DFT results

crystal	system	functional	remark	coverage-induced change in adsorption energy from the clean surface (positive if weaker) [eV]
MoO(C₆H₆) adsorbed on O-precovered Mo(110) with 10.7 O atoms per nm²	supercell area of 1.12 nm²	optB88-vdW//rev-vdW-DF2	the same calculation in rev-vdW-DF2 missed its lab check on clean surfaces; the layer rearranges into a higher form than its reference, and a lower one may exist; the layer has a lower arrangement that the search missed; it binds differently on the clean surface	0.98
RuO₄ adsorbed on H-precovered Ru(0001) with 7.9 H atoms per nm²	supercell area of 1.02 nm²	rev-vdW-DF2	this method missed its lab check on clean surfaces; an adsorbed state may be short-lived; it may split as it lands; a ligand has nearly left the adsorbed molecule	0.41
CH2CH adsorbed on Ir(111) precovered with 3.9 C per nm²	1.03 nm² cell	rev-vdW-DF2	this method missed its lab check on clean surfaces; an adsorbed state may be short-lived; the search may have missed a lower arrangement of the layer	0.37